potassium selenide (K$_2$Se) [I4/mmm], neutral selenium on the potassium site, 24-atom supercell at +1.5% (001) epitaxial strain by mBJ → net spin moment of the cell 1 μB, largest spin moment on one atom 0.334 μB
Sb$_2$SeS$_2$ [Pnma] by MACE-MPA-0+D3(BJ) (machine-learned potential) → shear modulus (Hill average) 13.86 GPa, Young's modulus (Hill average) 35.98 GPa, highest zone-centre vibration of the computed cell 300.5 cm⁻¹, energy of mixing from Sb2Se3 and Sb2S3 in the Pnma structure 2.973 meV/atom, Poisson's ratio (Hill average) 0.298